Computed values

According to PBEsol, the (10-10) surface of Ni2Ga2Ge [P-3m1] (no spin) has a surface energy σ of 1.16 J m⁻².

According to r2SCAN+rVV10, the (0 1 0) face of monoclinic K2Se2O7 [C2/c] has a surface energy σ of 0.31 J m⁻².

At the LDA level, the (1 0 4) face of tetragonal CaRh2Ge2 [I4/mmm] shows a surface energy σ of 1.42 J m⁻².

At the r2SCAN level, the (1 3 0) face of orthorhombic Fe5Co [Cmmm] shows a surface energy σ of 2.64 J m⁻².

According to r2SCAN+rVV10, the (3 2 1) face of A15 trimolybdenum silicide has a surface energy σ of 3.28 J m⁻².

According to r2SCAN+rVV10, the (1 0 0) face of monoclinic Rb2InGe4As7 [Cm] (remark: may be polar) has a surface energy σ of 0.37 J m⁻².

According to r2SCAN, the (3 1 0) face of orthorhombic Sb3O7F [Cmmm] has a surface energy σ of 0.85 J m⁻².

According to r2SCAN, the (2 0 1) face of orthorhombic YRuO3 [Pnma] (remark: may be polar) has a surface energy σ of 1.63 J m⁻².